Crystal  Symmetry  System  Method  Remark  Result
AcO$_{3}$V  Pm$\bar{3}$m, cubic  double counting: following, bands: r2scan, kelvin: 600  r2SCAN+DMFT at 600 K with no U on the anions, paramagnetic, with an assumed rate for phonons  -  electrical resistivity ρ of the paramagnetic phase at 600 K from DMFT 182 μΩ cm
IrTe$_{2}$Th$_{3}$  P4/mmm, tetragonal  -  r2SCAN+rVV10  the magnetic order is undecided  magnetization M 0.2 Bohr magnetons per atom